DFT results

NbW7O24 (P1) by DFT (r2SCAN) -> atomic volume 13.9 Å^3/atom
MgCoRh2 (Fm-3m) by DFT (r2SCAN) -> max. atomic moment 2.44 μ_B, magnetisation μ0M 0.81 T, unsigned degree of spin polarisation at EF 81 %, energy gain of the FM state over the most stable alternative spin configuration 179 meV per magnetic atom